First-principles data

formula, space group, method, shear modulus G [GPa], Young's modulus [GPa]
KScO2, R-3m, r²SCAN, 69, 172